First-principles data

[r²SCAN with HSE06 band edges] pyrochlore thulium titanate, substitutional Al impurity at the Ti site (AlTi), at the defect's most favorable μ limit (remark: further charges may be stable): charge-state +2 formation energy (EF at the VB maximum) = -0.43 eV, charge-state +1 formation energy (EF at the VB maximum) = 0.53 eV, charge-state -1 formation energy (EF at the VB maximum) = 2.25 eV
[r²SCAN] YV2Al20 [Fd-3m], neutral Al vacancy, site 16c at 0 0 0, Al-rich: E_f = 0.5 eV
[r²SCAN with HSE06 band edges] MoSr3O6 [P21/c], O-site vacancy (VO), at (0.18, 0.05, 0.28) on a 4e lattice site (remark: further charges may be stable; From another starting structure this defect rearranged the whole cell, so a lower form exists, its energies are upper limits, and its levels may be wrong): 0–0 transition energy for hole capture starting from charge state +1 = 2.55 eV, Franck–Condon relaxation energy on hole trapping by the +1 charge state = 0.86 eV, mean phonon energy ħω for hole capture at q = +1 = 76 meV, lower bound to the Huang-Rhys S factor for hole capture at a centre in charge state +1 = 11.3, ΔEb (classical, nonradiative hole capture, q = +1) = 0.83 eV, luminescence peak if a centre of charge +1 captures a hole radiatively = 1.69 eV
[HSE] ordered Cd0.875Zn0.125Te (2 1 0) [F-43m], terminated by Te (out of 3 Te), with Te beneath, from the bulk band edges: IP = 6.1 eV
[r²SCAN+rVV10 with HSE06 band edges] wurtzite aluminum antimonide, substitutional Ti impurity at the Al site (TiAl), at the defect's most favorable μ limit: defect formation energy at mid-gap = 1.71 eV
[r²SCAN with HSE06 band edges] pyroxene ZnCaGe2O6, substitutional vanadium impurity at the Zn site, at the defect's most favorable μ limit (remark: further charges may be stable): defect formation energy at mid-gap = -0.48 eV
[r²SCAN] Hf4FeIr3 [I4/mmm]: modulus of the Fe atomic spin moment with SO coupling = 2.07 Bohr magnetons, net spin magnetisation including spin-orbit coupling = 1.94 μB per formula unit
[r²SCAN with HSE06 band edges] Sn2O(SO4) (tin(II) oxysulfate) [P-421c], interstitial Cu (Cu_i), at the defect's most favorable μ limit (remark: further charges may be stable): defect formation energy at mid-gap = 2.03 eV